Simulation summary

K2BrClF2 in No. 42 was studied in HSE12s, where its calculated band gap equals 4.04 eV.